| Formula | Space group | Case | Method | Remark | Result |
|---|---|---|---|---|---|
| hexagonal Ti5Si3 | P63/mcm | substitutional lutetium on the titanium site (8-fold site), 1 in 20 | r²SCAN+SOC | - | substitution energy 1.6 eV |
| monoclinic SrWGaO5 | C2/c | substitutional tantalum on the tungsten site, 1 in 4 | DFT (PBEsol) | - | density of states within about 0.4 eV of the Fermi level 0.288 states/eV per atom |
| LaIr | P63/mmc | - | DFT (r2SCAN) | - | density of states within about 0.2 eV of the Fermi level 0.355 states/eV per atom; mean Fermi velocity 4.874 10⁵ m/s |
| tetragonal FeRh5Ga4 | P4/mmm | (110) facet, 6.3 Å film | DFT (PBEsol) | - | work function 4.9 eV |
| Ni9Ge2As | P4/mmm | - | HSEsol | doubtful: the average over energy may be far from the value at the Fermi level itself, and can even change the other way | density of states within about 0.4 eV of the Fermi level 0.302 states/eV per atom |
| trigonal Ba6PtNi | P-31c | (10-10) facet, 13.2 Å film | r²SCAN+rVV10 | doubtful: it includes the strain energy of another functional's geometry | surface energy 0.5 J/m2 |
| hexagonal YbZnSn | P63mc | (10-10) facet, 4.0 Å film | DFT (r2SCAN) | - | mean distance to the nearest neighbour 2.741 Å; distance between the film's outermost nuclei 2.616 Å; shortest distance between two atoms 2.568 Å |
| orthorhombic MoNi2 | Cmcm | (001) facet, 4.2 Å film | DFT (PBEsol) | - | density of states within about 0.2 eV of the Fermi level 1.008 states/eV per atom |
| trigonal Cs2ScCoBr6 | P-3m1 | (10-10) facet, 19.7 Å film | DFT (r2SCAN) | - | surface energy 0.1 J/m2 |
| monoclinic ordered In2S1.5Se1.5 | Pm | 2D slab, 2 layers | PBEsol+D3 | doubtful | ionization potential 4.6 eV |
| cubic NbV2 | Fd-3m | neutral hydrogen at an interstitial site, 24-atom cell, Nb-rich | r²SCAN+SOC | - | formation energy -0.7 eV |
| Sb6SSe3Te5 | Cm | sheet, 2 layers | HSE06+D3 | doubtful | electron affinity 4.4 eV |
| tetragonal La2Pt3Zn4In | P-4m2 | neutral platinum on the zinc site (site 2 of 3), 30-atom cell, from the pure elements | N12 | doubtful: it includes the strain energy of another functional's geometry | formation energy 0.0 eV |
| PtTe | P42/mmc | (101) surface, 3.4 Å film | hybrid DFT (HSE06) | doubtful | density of states within about 0.2 eV of the Fermi level 0.369 states/eV per atom |
| monoclinic CsNaHgS2 | C2/m | neutral hydrogen at an interstitial site, 30-atom cell | hybrid DFT (HSE06) | - | calculated widest gap near the Fermi level 1.239 eV; calculated gap between filled and empty levels 1.069 eV; net spin moment of the cell 1 μB; largest spin moment on one atom 0.266 μB |
| monoclinic HgZn2Te3 | Cc | - | DFT (PBEsol) | - | electron effective mass 0.04 m_e |
| monoclinic FeNb2S6 | Cm | - | PET-OMat-S+D3(BJ) (machine-learned potential) | - | shear modulus (Hill average) 27.36 GPa; Young's modulus (Hill average) 70.39 GPa; highest zone-centre vibration of the computed cell 410.7 cm⁻¹; Poisson's ratio (Hill average) 0.286 |
| tetragonal Hf4MoPd3 | P4/mmm | - | vdW-DF-cx | - | density of states within about 0.2 eV of the Fermi level 0.863 states/eV per atom |
| tetragonal NbVCu2Ge4 | P4mm | - | vdW-DF-C09 | - | density of states within about 0.4 eV of the Fermi level 0.323 states/eV per atom |
| tetragonal MgHfBi | I4/mmm | substitutional molybdenum on the hafnium site, 1 in 10 | DFT (PBEsol) | - | substitution energy 1.3 eV |
| monoclinic ordered BaAl0.5In0.5SnH | Pm | - | hybrid DFT (HSE06) | - | density 5.338 g/cm³; mean distance to the nearest neighbour 2.281 Å; mean distance from In to its nearest neighbour 1.945 Å; mean distance from Al to its nearest neighbour 1.718 Å |
| orthorhombic Mg2MnSe3 | Imm2 | - | DFT (LDA) | not the ground state | hole mass (harmonic mean over directions) 0.881 m_e; largest spin moment on one atom 4.585 μB |
| monoclinic ordered Ba0.25Sr0.5Ca0.25Te | P2/m | substitutional bismuth on the tellurium site (next to 2 Ba, 1 Ca and 3 Sr), 1 in 16 | mBEEF | - | net spin moment of the cell 1 μB; largest spin moment on one atom 0.338 μB |
| monoclinic Cr3CoTe8 | C2/m | 2D slab, 1 layer | r²SCAN+rVV10 | - | cleavage energy 0.5 J/m2 |